Computed values

[r²SCAN] O_i point defect near the interface of a-Al2O3 on a-In3GaZn2O8, 2.3 Å into a-Al2O3 from interface 1, q = +2: 2 O neighbours, q = -2: 1 Al + 1 In + 1 Zn neighbours (remark: one site in one model; a metastable level in HSE06; the glass itself may hold the carrier; the defect moves or rebonds away from this site; its depth differs with its charge; the same calculation in HSE06 missed its lab check): Et − Ev (0/-1), a-In3GaZn2O8 = 0.81 eV
[TASK] an O vacancy with 2 N in place of 2 O beside it near the interface of amorphous HfO2 on amorphous In3GaZn2O8, 0.5 Å into the amorphous In3GaZn2O8 from interface 1 (remark: one site in one model; one charge is only metastable; the glass itself may hold the carrier; involves a charge at which two N have bonded as N2 or its anion; the defect moves or rebonds away from this site; a nearby site is lower; a lower state of another sort isn't counted; the same calculation in HSE06 missed its lab check): Et − Ev (+5/+4), a-In3GaZn2O8 = 2.88 eV